Compound & Symmetry & System & Method & Density of states within about 0.2 eV of the Fermi level [states/eV per atom] \\
\hline
LaZrCo$_{2}$Sn$_{2}$ & P$\bar{3}$m1, #164 & in the LaZrCo$_{2}$Ge$_{2}$ lattice & r²SCAN & 0.503 \\